Q: What does PBEsol give for ScHfZrTi5 (Amm2) (remark: doubtful: the average over energy may be far from the value at the Fermi level itself, and can even change the other way)?
A: The near-Fermi-level density of states (DOS, window half-width ≈ 0.2 eV) is 0.905 states/eV per atom.